DFT results

At the r²SCAN level, La₃Al₄Sn₂ [C2/m] shows an electrons per atom (filled shells, Sn 5s) of 1.2, a band centre from the Fermi level (filled shells, Sn 5s) of -8.16 eV, an electrons per atom (filled shells, Sn 5p) of 2.8 and a band centre from the Fermi level (filled shells, Sn 5p) of -2.72 eV. According to r²SCAN, YPd₂F₁₁ [I4/mcm] has an electrons per atom (filled shells, Y 4d) of 0.9, a band centre from the valence band top (filled shells, Y 4d) of -3.90 eV, an electrons per atom (filled shells, Pd 4d) of 7.5, a band centre from the valence band top (filled shells, Pd 4d) of -3.60 eV, an electrons per atom (filled shells, F 2p) of 5.5 and a band centre from the valence band top (filled shells, F 2p) of -2.93 eV. At the r²SCAN level, LuPO₄ [I4₁/a] shows an electrons per atom (filled shells, O 2p) of 5.0 and a band centre from the valence band top (filled shells, O 2p) of -2.87 eV. According to r²SCAN+rVV10, La6GeSi2Br3 [C2/m] has an electrons per atom (filled shells, La 5d) of 2.1, a band centre from the Fermi level (filled shells, La 5d) of -2.20 eV, an electrons per atom (filled shells, La 4f) of 0.1, a band centre from the Fermi level (filled shells, La 4f) of -1.82 eV, an electrons per atom (filled shells, Ge 4s) of 1.3 and a band centre from the Fermi level (filled shells, Ge 4s) of -7.75 eV. According to r²SCAN+rVV10, Ba₂Pt₃AgBi₄ [P-4m2] has an electrons per atom (filled shells, Bi 6s) of 1.8, a band centre from the Fermi level (filled shells, Bi 6s) of -11.17 eV, an electrons per atom (filled shells, Bi 6p) of 3.6 and a band centre from the Fermi level (filled shells, Bi 6p) of -3.17 eV. According to r²SCAN+rVV10, Cs₆Au₂HCl₃ [C2/m] has an electrons per atom (filled shells, Cl 3p) of 5.8 and a band centre from the valence band top (filled shells, Cl 3p) of -2.46 eV. According to r²SCAN, ZnH₄C₄O₄ [C2/c] has an electrons per atom (filled shells, Zn 3d) of 9.9, a band centre from the valence band top (filled shells, Zn 3d) of -3.77 eV, an electrons per atom (filled shells, H 1s) of 0.7, a band centre from the valence band top (filled shells, H 1s) of -4.18 eV, an electrons per atom (filled shells, C 2p) of 2.5 and a band centre from the valence band top (filled shells, C 2p) of -4.51 eV. At the r²SCAN level, Zr3Cr2Ga6 [Pmmn] shows an electrons per atom (filled shells, Zr 4d) of 3.1, a band centre from the Fermi level (filled shells, Zr 4d) of -2.16 eV, an electrons per atom (filled shells, Cr 3d) of 5.0, a band centre from the Fermi level (filled shells, Cr 3d) of -2.22 eV, an electrons per atom (filled shells, Ga 4s) of 1.1 and a band centre from the Fermi level (filled shells, Ga 4s) of -6.77 eV. At the r²SCAN level, Ca₅Pd₄In [P4/mmm] shows an electrons per atom (filled shells, Pd 4d) of 9.7, a band centre from the Fermi level (filled shells, Pd 4d) of -2.76 eV, an electrons per atom (filled shells, In 5s) of 1.5, a band centre from the Fermi level (filled shells, In 5s) of -5.20 eV, an electrons per atom (filled shells, In 5p) of 2.7 and a band centre from the Fermi level (filled shells, In 5p) of -1.62 eV. According to r²SCAN, Au₂TaAl [P4mm] has an electrons per atom (filled shells, Au 5d) of 9.6, a band centre from the Fermi level (filled shells, Au 5d) of -5.27 eV, an electrons per atom (filled shells, Ta 5d) of 4.2, a band centre from the Fermi level (filled shells, Ta 5d) of -2.57 eV, an electrons per atom (filled shells, Al 3p) of 2.3 and a band centre from the Fermi level (filled shells, Al 3p) of -4.50 eV. According to r²SCAN, Cr2ZrSe4 [C2/m] has an electrons per atom (filled shells, Cr 3d) of 4.8, a band centre from the Fermi level (filled shells, Cr 3d) of -2.65 eV, an electrons per atom (filled shells, Zr 4d) of 2.9, an electrons per atom (filled shells, Se 4p) of 4.6 and a band centre from the Fermi level (filled shells, Se 4p) of -4.00 eV. At the r²SCAN level, La₂IrGa₁₂ [P4/nbm] shows an electrons per atom (filled shells, La 5d) of 2.2, a band centre from the Fermi level (filled shells, La 5d) of -2.65 eV, an electrons per atom (filled shells, La 4f) of 0.2, a band centre from the Fermi level (filled shells, La 4f) of -1.54 eV, an electrons per atom (filled shells, Ir 5d) of 8.1 and a band centre from the Fermi level (filled shells, Ir 5d) of -2.94 eV. At the r²SCAN+rVV10 level, C₂H₆TeI₂ [C2/c] shows an electrons per atom (filled shells, C 2p) of 3.5, an electrons per atom (filled shells, H 1s) of 0.6, a band centre from the valence band top (filled shells, H 1s) of -5.48 eV, an electrons per atom (filled shells, Te 5s) of 1.8, a band centre from the valence band top (filled shells, Te 5s) of -11.25 eV and an electrons per atom (filled shells, Te 5p) of 3.2. At the r²SCAN level, RhPdZn₄ [C2/m] shows an electrons per atom (filled shells, Rh 4d) of 8.8, a band centre from the Fermi level (filled shells, Rh 4d) of -2.32 eV, an electrons per atom (filled shells, Pd 4d) of 9.6, a band centre from the Fermi level (filled shells, Pd 4d) of -3.43 eV, an electrons per atom (filled shells, Zn 3d) of 10 and a band centre from the Fermi level (filled shells, Zn 3d) of -7.61 eV. At the r²SCAN level, ThAu₂Ge₂ [I4/mmm] shows an electrons per atom (filled shells, Ge 4s) of 1.4, a band centre from the Fermi level (filled shells, Ge 4s) of -9.69 eV, an electrons per atom (filled shells, Ge 4p) of 3.0 and a band centre from the Fermi level (filled shells, Ge 4p) of -4.31 eV. According to r²SCAN, RbCuMnSe₂ [I-4m2] has an electrons per atom (filled shells, Rb 4p) of 6.0, a band centre from the valence band top (filled shells, Rb 4p) of -11.55 eV, an electrons per atom (filled shells, Cu 3d) of 9.8, a band centre from the valence band top (filled shells, Cu 3d) of -1.75 eV, an electrons per atom (filled shells, Mn 3d) of 5.4 and a band centre from the valence band top (filled shells, Mn 3d) of -2.69 eV. At the r²SCAN level, La₂Y₃Pd₂ [C2/m] shows an electrons per atom (filled shells, Pd 4d) of 9.2 and a band centre from the Fermi level (filled shells, Pd 4d) of -3.53 eV. At the r²SCAN level, In13Bi3 [Amm2] shows an electrons per atom (filled shells, Bi 6p) of 3.0 and a band centre from the Fermi level (filled shells, Bi 6p) of -2.75 eV. At the r²SCAN level, Sr₆Bi₂Al₁₂O₂₇ [R3] shows an electrons per atom (filled shells, Bi 6s) of 1.7, a band centre from the valence band top (filled shells, Bi 6s) of -8.09 eV, an electrons per atom (filled shells, Bi 6p) of 1.4, a band centre from the valence band top (filled shells, Bi 6p) of -2.92 eV, an electrons per atom (filled shells, Al 3p) of 0.7 and a band centre from the valence band top (filled shells, Al 3p) of -3.48 eV. According to r²SCAN+U, NiAu₂InO₆ [C2/c] has an electrons per atom (filled shells, Ni 3d) of 8.1, a band centre from the valence band top (filled shells, Ni 3d) of -3.49 eV, an electrons per atom (filled shells, Au 5d) of 8.7, a band centre from the valence band top (filled shells, Au 5d) of -3.95 eV, an electrons per atom (filled shells, In 5s) of 0.6 and a band centre from the valence band top (filled shells, In 5s) of -5.19 eV. According to r²SCAN, Ge₁₄Si₁₇P [Pm] has an electrons per atom (filled shells, Ge 4s) of 1.3, a band centre from the Fermi level (filled shells, Ge 4s) of -10.17 eV, an electrons per atom (filled shells, Ge 4p) of 2.8, a band centre from the Fermi level (filled shells, Ge 4p) of -4.53 eV, an electrons per atom (filled shells, Si 3p) of 2.7 and a band centre from the Fermi level (filled shells, Si 3p) of -4.81 eV. According to r²SCAN, Ca₃Ag₂Si₄ [C2/m] has an electrons per atom (filled shells, Ag 4d) of 9.8, a band centre from the Fermi level (filled shells, Ag 4d) of -5.63 eV, an electrons per atom (filled shells, Si 3p) of 3.6 and a band centre from the Fermi level (filled shells, Si 3p) of -2.80 eV. At the r²SCAN level, LaScRhSi₂ [I-4m2] shows an electrons per atom (filled shells, Rh 4d) of 8.3, a band centre from the Fermi level (filled shells, Rh 4d) of -2.38 eV, an electrons per atom (filled shells, Si 3p) of 3.0 and a band centre from the Fermi level (filled shells, Si 3p) of -2.63 eV. At the r²SCAN level, CrCoRh [Cmcm] shows an electrons per atom (filled shells, Cr 3d) of 5.0, a band centre from the Fermi level (filled shells, Cr 3d) of -2.11 eV, an electrons per atom (filled shells, Co 3d) of 7.7, a band centre from the Fermi level (filled shells, Co 3d) of -2.56 eV, an electrons per atom (filled shells, Rh 4d) of 8.3 and a band centre from the Fermi level (filled shells, Rh 4d) of -3.11 eV.